## O on an interstitial site of the Al-terminated θ-CuAl2(001) / N-terminated WC-type TaN(0001) coincidence interface, one solute atom per 1.08 nm², matched at 3:15 surface cells, rotated by 15°, TaN strained by 0.1% and -3.7%
DFT (r2SCAN) results
remark: not checked against measurements; an idealized interface, with no sites tried inside the TaN
segregation energy from an interstitial site in bulk CuAl2 (negative if bound) (most stable site): -0.85 eV